HSE06 predicts that Tl3NbSe4 [I-43m] has an electronic permittivity of 7.51, a refractive index of 2.74, a birefringence of 0.000, a reflectance below the gap of 0.216 and an electronic polarisability of 39.6 Å³ per formula unit.